## Cu(100) (clean surface), ordered monolayer of the carboxylic acid C12H22O2 (R-COOH → RCOO* + ½ H2, R = undec-10-enyl)
rev-vdW-DF2 results
remark: not checked against measurements; a small difference, which magnifies errors
differential reaction energy per molecule from 3.94 to 4.51 molecules/nm² (negative = favorable): -1.9 eV
differential reaction energy per molecule from 4.51 to 5.26 molecules/nm² (negative = favorable): -1.9 eV

## bare Pt(111), ordered monolayer of the phosphonic acid C2H7O3P (R-PO(OH)2 → RPO3H* + ½ H2, R = ethyl)
BEEF-vdW on rev-vdW-DF2 geometries results
remark: not checked against measurements; a small difference, which magnifies errors
differential reaction energy per molecule from 3.75 to 4.28 molecules/nm² (negative = favorable): 0.3 eV